Calculated properties

When the bimolecular oxidative-addition reaction between RhCl(CO)2(g) and HF(g) producing RhHClF(CO)2(g) is calculated with ωB97X-D3(BJ), the Hirshfeld charge on the Rh in the product is 0.42 e.